Simulation summary

| Compound | Space group | Theory | Shortest distance from Zn to its first shell of neighbours [Å] | Longest distance from Zn to its first shell of neighbours [Å] |
|---|---|---|---|---|
| ordered Mg0.25Cd0.5Zn0.25Te | Cm | DFT (PBE) | 2.682 | 2.735 |